First-principles data

compound & symmetry & case & method & remark & result \\
\hline
wurtzite GaN & - & sulfur incorporated on the nitrogen sublattice complexed with a missing gallium atom, charge state +1, total spin 3/2, approximate point group C3v & PBEsol on HSE06 geometries & the ground state is unsure & summed spin population Σρ(Ga) 0.04 electrons; summed spin population Σρ(N) 2.81 electrons; summed spin population Σρ(S) 0.15 electrons \\
zinc blende GaP & - & missing phosphorus atom complexed with the hydrogen interstitial, Q = +1, S = 1/2, point group ~Cs & DD-PBE0 on HSE06 geometries & this charge is never the stable one & summed spin population Σρ(Ga) 0.61 electrons; summed spin population Σρ(H) 0.11 electrons; summed spin population Σρ(P) 0.28 electrons \\
beta-Ga2O3 & C2/m & Os on Ga's site, charge +1, spin 1, on the Ga site with 6 O at a mean 2.00 Å, about Cs symmetry & PBEsol on HSE06 geometries & - & summed spin population Σρ(Ga) 0.05 electrons; summed spin population Σρ(O) 0.59 electrons; summed spin population Σρ(Os) 1.36 electrons \\
indium gallium zinc oxide InGaZnO4 & P2/m & missing oxygen atom complexed with a missing oxygen atom, Ga and Zn ordered in rows, charge +1, spin 1/2, on the O site with 3 In and 1 Zn at a mean 2.12 Å and the O site with 3 In and 1 Zn at a mean 2.12 Å, about C2h symmetry & r²SCAN on HSE06 geometries & this charge is never the stable one & summed spin population Σρ(Ga) 0.02 electrons; summed spin population Σρ(In) 0.42 electrons; summed spin population Σρ(O) 0.41 electrons; summed spin population Σρ(Zn) 0.15 electrons \\